Calculations on Ti₃MnPd₄ [P4/mmm, #123] with WC yield an electronic DOS in a window of about ±0.2 eV centered on the Fermi energy of 0.652 states/eV per atom. With DFT-PBEsol, we obtain for a URhIn(101̄0) slab [P6̄2m, #189] (6.2 Å slab) (remark: doubtful) an electronic DOS in a window of about ±0.2 eV centered on the Fermi energy of 2.362 states/eV per atom and a DOS spin polarization near EF of 65.39 %. Calculations on a Zr₄SnC₂Sb(112̄0) slab [P6̄m2, #187] (8.4 Å slab) with DFT-HSE06 yield an electronic DOS in a window of about ±0.2 eV centered on the Fermi energy of 0.330 states/eV per atom. Calculations on Sc₃Pt₂Ag₃ [P6̄2m, #189] with rev-vdW-DF2 yield an electronic DOS in a window of about ±0.2 eV centered on the Fermi energy of 0.710 states/eV per atom. Calculations on a (101̄0)-oriented film of Ti₄Ir₃ (ca. 13 Å thick, outermost titanium exchanged for niobium) with DFT-HSE06 yield an electronic DOS in a window of about ±0.2 eV centered on the Fermi energy of 0.459 states/eV per atom. With OFR2, we obtain for HfMoN [P4/nmm] an electronic DOS in a window of about ±0.2 eV centered on the Fermi energy of 0.390 states/eV per atom. Calculations on a ScMoO₂(112̄0) slab [R3̄m, #166] (7.6 Å slab) with DFT-r2SCAN yield an electronic DOS in a window of about ±0.2 eV centered on the Fermi energy of 0.283 states/eV per atom. With DFT-r2SCAN, we obtain for the (010) surface of HfTiGe4 [Amm2] (3.7 Å film) an electronic DOS in a window of about ±0.2 eV centered on the Fermi energy of 0.767 states/eV per atom. Calculations on a Ti₂CSb(112̄0) slab [P6₃/mmc, #194] (8.0 Å slab) with DFT (LDA) (remark: doubtful) yield an electronic DOS in a window of about ±0.2 eV centered on the Fermi energy of 0.621 states/eV per atom. Calculations on CoCuAl [P2₁/m, #11] with HSE03 yield an electronic DOS in a window of about ±0.2 eV centered on the Fermi energy of 0.250 states/eV per atom, a DOS spin polarization near EF of -28.56 % and a maximum site-projected spin moment of 1.905 Bohr magnetons. Calculations on the (110) surface of Ti2MoMn3 [P4/mmm] (8.3 Å film) with DFT-r2SCAN (remark: doubtful) yield an electronic DOS in a window of about ±0.2 eV centered on the Fermi energy of 0.911 states/eV per atom, a DOS spin polarization near EF of -25.02 % and a maximum site-projected spin moment of 3.161 Bohr magnetons. With DFT-r2SCAN, we obtain for FeIr₂ [P3̄m1, #164] an electronic DOS in a window of about ±0.2 eV centered on the Fermi energy of 0.856 states/eV per atom, a ⟨vF⟩ of 4.876 10⁵ m/s, a DOS spin polarization near EF of -16.37 % and a maximum site-projected spin moment of 3.036 Bohr magnetons.